{"compound": "Cu2TlSe2", "space_group": "I4/mmm, #139", "method": "DFT-PBE", "volume [Å³ per atom]": 21.9}
{"compound": "Zn4HgS5", "space_group": "I-4m2, #119", "method": "DFT-PBE", "hole mass (harmonic mean over directions) [m_e]": 0.336}
{"compound": "Mg3Cd", "space_group": "Pm-3m, #221", "system": "uniaxial [001] strain of +2.4%", "method": "RPBE", "lowest optical phonon at the zone centre (negative if imaginary) [cm⁻¹]": 106.9}
{"compound": "Ba2SrTi3O9", "space_group": "Pmm2, #25", "system": "uniaxial [010] strain of -1%", "method": "rigid-ion Morse (force field)", "remark": "doubtful", "volume [Å³ per atom]": 12.5}
{"compound": "W3MoS8", "space_group": "Imm2, #44", "system": "ε_biax = -3% in the (010) plane, all other strains zero", "method": "PBE+D3(BJ)", "hole mass (harmonic mean over directions) [m_e]": 0.768, "energy relative to the unstrained cell [meV/atom]": 31.14, "mean in-plane stress, positive in tension [GPa]": -10.19}
{"compound": "CuVSSe", "space_group": "Pmm2, #25", "system": "biaxially strained by +0.5% in the (001) plane", "method": "DFT (LDA)", "calculated band gap [eV]": 0.00}
{"compound": "CrMnAs2", "space_group": "Pnnm, #58", "method": "DFT (LDA)", "remark": "doubtful: it includes the strain energy of another functional's geometry", "formation energy [eV per atom]": -0.11}
{"compound": "PbWS2Se2", "space_group": "P2/m, #10", "system": "uniaxial [001] strain of +1.6%", "method": "rev-vdW-DF2", "energy relative to the unstrained cell [meV/atom]": 1.304, "uniaxial stress, positive in tension [GPa]": 0.988}
{"compound": "ScNbS4", "space_group": "P-6m2, #187", "method": "r²SCAN+SOC", "density of states within about 0.2 eV of the Fermi level [states/eV per atom]": 0.600}
{"compound": "Ga3NP2", "space_group": "P3m1", "method": "DFT-PBEsol", "volume [Å³ per atom]": 17.1}
{"compound": "TiSnS4", "system": "sheet", "method": "DFT-PBE", "ionization energy [eV]": 6.41}
{"compound": "Mg5In", "space_group": "P-62m", "system": "-0.75% uniaxial strain along [0001]", "method": "DFT-PBE", "energy relative to the unstrained cell [meV/atom]": 0.013, "uniaxial stress, positive in tension [GPa]": -0.296}
{"compound": "ZrTiGe2Si2", "space_group": "P2, #3", "system": "biaxially strained by +1% in the (001) plane", "method": "MACE-MPA-0 (machine-learned potential)", "energy relative to the unstrained cell [meV/atom]": 2.318, "mean in-plane stress, positive in tension [GPa]": 2.232}
{"compound": "Li2AsPS6", "space_group": "Cm, #8", "system": "biaxially strained by +3% in the (100) plane", "method": "DFT (r2SCAN)", "volume [Å³ per atom]": 22.6}
{"compound": "K4AgAuSbAs", "space_group": "Cm", "system": "+1.5% biaxial strain in the (001) plane", "method": "DFT-PBEsol", "longest distance from Ag to its first shell of neighbours [Å]": 2.674, "strain normal to the (001) plane [%]": -1.247}
{"compound": "PbSnSTe", "space_group": "P2/m", "method": "MACE-MPA-0 (machine-learned potential)", "energy relative to the R3m order [meV/atom]": 5.518}